r2SCAN on HSE06 geometries run on diamond cubic Si (Fd-3m, No. 227), Ru interstitial (Ru_i), charge 0, spin 1, about Td symmetry, nucleus: Si with 4 Si at 2.33 to 2.35 Å, 4.79 Å from the atom with the most spin, mean of 4 alike (remark: the isotropic part lacks core polarization) finished: isotropic ²⁹Si hyperfine parameter A_iso = 4.51 MHz, A_dip(²⁹Si) (A∥ = A_iso + 2A_dip) = 0.18 MHz